Zn2SnO4 (P4122) with 6.25% of the Zn sites occupied by Mo (1.5×10²¹ cm⁻³), periodic array of neutral dopants, site beside 6 O, at the undoped r2SCAN lattice, no spin-orbit coupling by HSE06 on r²SCAN geometries (remark: not checked against measurements; unreliable, as the coarse k-mesh may polarize the carriers falsely) → spin splitting of the valence band edge (minority minus majority) 0.032 eV, spin splitting of the conduction band edge (minority minus majority) 0.087 eV